[r2SCAN ΔSCF on r2SCAN+rVV10 geometries] β-Si₃N₄(0001) surface with 6.0 NH₂ and 6.0 NH groups per nm², surface N atom (bonded to 2 H and Si, and to Hf of the adsorbate; donating an H bond to Cl, donating an H bond to N; level with the adsorbate-free surface's top heavy atom; one of 3 alike) beside the adsorbed product of the step N-HfCl3* + NH3 → N-HfCl2(NH2)* + HCl (earlier: HfCl4 binds at N-H and loses Cl as HCl), surface concentration Γ = 0.67 nm⁻² (remark: its lab check passed, but had no case like this; the product may have lower forms): N 1s BE (vs. E_vac of the adsorbate-free surface, one-point calibration to experiment) = 402.13 eV, N 1s chemical shift referenced to the substrate's own N 1s line = 1.71 eV, N 1s XPS shift due to initial-state effects, measured from the substrate's own peak = 1.05 eV, final-state contribution to the N 1s core-level shift relative to the substrate peak = 0.66 eV
[rev-vdW-DF2] the reaction CH3NCH2* → CH3NCH* + H* on Mo(111) (remark: not checked against measurements): energy change of the surface reaction, each species adsorbed on its own = -0.12 eV
[r2SCAN+rVV10] TaN/Al₀.₆₇Sc₀.₃₃N/TaN stack in short circuit ((0001)-oriented wurtzite film, N-terminated (111) electrodes), ordered-alloy slab of 8 cation planes, minority cations forming zigzag chains, NaCl-structure TaN strained to fit the slab, abrupt single-domain approximation, interface where the polarization points into the slab (remark: not checked against measurements; the electrode is strained by up to 5.4%; an electrode reconstructed): interlayer spacing between the last cation layer of the film and the first electrode layer = 2.79 Å, vertical buckling in the electrode's terminating layer at the interface = 0.28 Å, Q_Bader/A of the electrode's nearer half = 1.47 e/nm², average Bader charge of the film's outermost N atoms = -2.01 e, signed distance from the film's outermost cation plane to its outermost nitrogen atom (outward positive) = 0.67 Å
[B2GP-PLYP-D3(BJ)//ωB97X-D3(BJ)] gaseous PH2F, name: fluorophosphine (remark: not checked against measurements; the ion is at best metastable): electron affinity (adiabatic) = -0.46 eV, vertical detachment energy (VDE) of the anion = 0.72 eV
[HSE06 on r2SCAN geometries] amorphous In-Zn oxide (In:Zn = 2:1), O atom (bonded to 3 In and 1 Zn; 3.32 Å from the defect) at interstitial H (charge -1; as a hydroxyl; nearest metals Zn at 2.5 Å, Zn at 2.6 Å, In at 2.6 Å, In at 2.6 Å and In at 2.8 Å) (remark: such values missed their lab check; a learned potential made the glass; it may ionize in a larger cell; metals trap two of the electrons, and in HSE06 such forms are almost never as stable as charge +1; includes a lasting rearrangement of the glass): ¹⁷O C_Q = 1.76 MHz
[r2SCAN-D4/SMD//B3LYP-D4] breaking of the silicon–silicon bond in Si(SiH₃)₂(OH)-SiH₃ (a molecular model of silicon) by HF together with HCl in water, microsolvated by 3 additional H2O, c(preassociated etchant) = 1 mol/L, associative path (remark: this method missed its lab check): Gibbs free energy of the reactant complex relative to the separated reactants at 25 °C = 14.2 kJ/mol, free energy of TS1 with respect to the isolated reactants at 25 °C (Si–F formation with 2 H transfers) = 71.1 kJ/mol, ΔG of the adduct intermediate with respect to the separate reactants at 25 °C = 65.1 kJ/mol, Gibbs free energy of TS2 (Si–Si cleavage with 2 H transfers) relative to the separated reactants at 25 °C = 120.3 kJ/mol, Gibbs free energy of the product complex relative to the separated reactants at 25 °C = -73.5 kJ/mol
[HSE06 on r2SCAN geometries] amorphous InGaZnO₄, Zn atom (neighbours O at 1.92, 2.03 and 2.18 Å; H at 1.67 Å; nearest metal Zn at 3.07 Å; 1.67 Å from the defect) at interstitial H (charge -1; as H on metal; nearest metals Zn at 1.7 Å, Zn at 1.7 Å, In at 2.6 Å, Ga at 3.3 Å and Zn at 3.3 Å) (remark: such values missed their lab check; a learned potential made the glass; usually not the lowest form at this charge; the sign means little, as η is near 1): ⁶⁷Zn quadrupolar coupling constant C_Q = -16.7 MHz, η (EFG) = 0.99
[RPBE on rescaled r2SCAN geometries] Ru in #194, unsupported nanowire of diameter 0.94 nm with its axis along [10-10], made, 24 atoms/cell (remark: functionals differ widely on its moments): maximum magnetic moment per atomic site = 0.42 μ_B, min. on-site moment μ_min (negative if antiparallel to μ_max) = -0.01 μ_B, sum of local magnetic moments per 24-atom cell = 2.32 μ_B
[r2SCAN+rVV10] polar o-Hf₀.₅Zr₀.₅O₂ with 12.5% of the cations replaced by Ga and 3.12% of the O sites left vacant as compensation, fully relaxed Hf₁₄Zr₁₄Ga₄O₆₂ supercell, one special quasi-random structure (remark: not checked against measurements): mean electronic dielectric constant = 4.73
[r2SCAN] a Si vacancy near the interface of SiO2 on Si0.75Ge0.25(110) strained to Si, 4.5 Å into the Si0.75Ge0.25 from interface 2, at a site bonded to 1 Ge + 3 Si (remark: one site in one model; one charge is only metastable; a nearby site is lower; a lower state of another sort isn't counted; the same calculation in HSE06 missed its lab check): thermodynamic charge transition level ε(-1/-2) referenced to the Si₀.₇₅Ge₀.₂₅ valence band maximum = 0.61 eV
[harmonic transition-state theory on optB88-vdW//rev-vdW-DF2] *MoO₂(NH₃) → *MoO₂ + *NH₃ on β-Mo₂N(001) (Mo/N-terminated) (remark: the same calculation in rev-vdW-DF2 missed its lab check on barriers; the program warned about an electronic state): 300 °C reverse rate constant per site at unit coverages, log10(k/s⁻¹) = 6.4
[HSE06 on r2SCAN geometries] GaP in #216, APB on (110), after in-plane translation away from the ideal configuration, under 2% in-plane biaxial compression, one fault every 30 Å (remark: not checked against measurements): calculated band-gap shrinkage = 0.320 eV, ΔE_v relative to the perfect crystal = 0.261 eV, conduction-band-edge shift with respect to the defect-free crystal, ΔE_CBM = -0.059 eV, calculated energy gap E_g of the pristine crystal (no fault) = 1.888 eV